1. (010)-oriented β-Ga2O3 with a hydroxylated surface (terminal OH: 5.8 × 10¹⁴ cm⁻², bridging OH: 5.8 × 10¹⁴ cm⁻²), surface Ga atom (bonded to 5 O, and to O of the adsorbate; 1.8 Å below the adsorbate-free surface's top heavy atom) beside reacted acetylacetone (enol) (split into C5H7O2 (on Ga) and H (on O)), surface coverage 0.73 nm⁻²: r2SCAN ΔSCF on r2SCAN+rVV10 geometries (remark: its lab check passed, but had no case like this; other products may be lower) ΔEB(Ga 2p3/2) relative to the substrate line -0.12 eV, Ga 2p3/2 core-level shift excluding final-state screening, relative to the same line of the substrate -0.30 eV, Ga 2p3/2 XPS shift due to final-state effects, measured from the substrate's own peak 0.18 eV
2. amorphous InGaZnO4 surface with OH at an areal density of 6.9 nm⁻², Ga atom (in CH3Ga; bonded to C, and to 3 O of the surface) of the adsorbed product of the step O-H* + O-GaMe2* → (O)2GaMe* + CH4 (earlier: GaMe3 binds at O-H and loses Me as CH4), surface coverage 0.86 nm⁻²: r2SCAN ΔSCF on r2SCAN+rVV10 geometries (remark: not checked against measurements; one small patch, and a learned potential made the glass; the surface is metastable, as it has a lower form; the product may have lower forms) Ga 2p3/2 binding energy shift relative to Ga bonded to 3 C in gas-phase trimethylgallium -0.93 eV, ΔEIS(Ga 2p3/2) relative to Ga bonded to 3 C in gaseous GaMe3 -0.06 eV
3. hydroxylated α-Al2O3(0001) surface with 15.3 bridging OH groups per nm², Ga atom (in C4H10Ga; bonded to 2 C, and to 2 O of the surface) of the adsorbed product of the step O-H* + GaEt3 → O-GaEt2* + C2H6, surface coverage 0.73 nm⁻²: r2SCAN ΔSCF on r2SCAN+rVV10 geometries (remark: not checked against measurements; the product may have lower forms) Ga 2p3/2 chemical shift relative to Ga bonded to 3 C in gaseous triethylgallium -1.62 eV, initial-state part of the Ga 2p3/2 shift (relative to Ga bonded to 3 C in gaseous GaEt3) -0.97 eV
4. bare GaAs(110), surface Ga atom (bonded to 3 As, and to S of the adsorbate; 0.2 Å below the adsorbate-free surface's top heavy atom) beside the adsorbed product of the step H2S → SH* + H* (H2S dissociates at a bond to H), coverage 0.74 per nm²: HSE06 ΔSCF on r2SCAN+rVV10 geometries (remark: its lab check passed, but had no case like this; the product may have lower forms) ΔEB(Ga 2p3/2) relative to the substrate line -0.07 eV
5. clean In0.5Ga0.5As(110) surface, surface Ga atom (bonded to 3 As, and to O of the adsorbate; 0.6 Å below the adsorbate-free surface's top heavy atom) beside intact adsorbed iPrOH, surface coverage 0.69 nm⁻²: HSE06 ΔSCF on r2SCAN+rVV10 geometries (remark: its lab check passed, but had no case like this; the alloy is an ordered stand-in) ΔEB(Ga 2p3/2) relative to the substrate line 0.12 eV
6. (NH2 + H)/Si(100)-(2×1) (one pair per dimer, all NH2 on one side of the row), Ga atom (bonded to 3 C, and to N of the surface) of intact adsorbed GaMe3, surface coverage 0.85 nm⁻²: HSE06 ΔSCF on r2SCAN+rVV10 geometries (remark: not checked against measurements) Ga 2p3/2 binding energy shift relative to Ga bonded to 3 C in gas-phase trimethylgallium -2.93 eV
7. bare GaN(10-10), surface Ga atom (bonded to 3 N, and to N of the adsorbate; level with the adsorbate-free surface's top heavy atom; Ga-N 1.91 to 1.96 Å, Ga-adsorbate N 2.03 Å) beside the adsorbed product of the step NH3 → NH2* + H* (NH3 dissociates at a bond to H), coverage 1.01 per nm²: HSE06 ΔSCF on r2SCAN+rVV10 geometries (remark: its lab check passed, but had no case like this; the product may have lower forms) ΔEB(Ga 2p3/2) relative to the substrate line 0.86 eV